Q: What does PET-OMat-S (machine-learned potential) give for LuNa2GaS4 in I-4, no. 82 (remark: without LO-TO splitting)?
A: The highest phonon wavenumber at q = 0 (without LO–TO splitting) is 340 1/cm.

Task: estimate the PBEsol+DMFT result for VNbWC3 in I4mm (+0.5% uniaxial strain along [100]).
Answer: maximum PM-phase persistent d-shell moment 0.280 μB, maximum equal-time d-shell moment 1.805 μB and quasiparticle mass renormalization 1.195